Calculated properties

We ran r2SCAN+rVV10 on tetragonal (P4mm) BaTiO₃(001) sandwiched between short-circuited Pt(001) electrodes (17 cation planes thick, ending in BaO, fcc Pt strained to fit the film, abrupt single-domain model, with La in place of all the outermost cations at its top interface, polarized away from the top interface, reached by spontaneous reversal from the opposite polarity, at the interface that the polarization points toward) (remark: not checked against measurements) and found that its number of contacts per unit area between film Ba and electrode Pt atoms is 31.8 per nm², its minimum Ba(film)–Pt(electrode) interatomic distance d_min is 3.17 Å and its mean separation of film Ba and electrode Pt atoms in contact across the interface is 3.98 Å.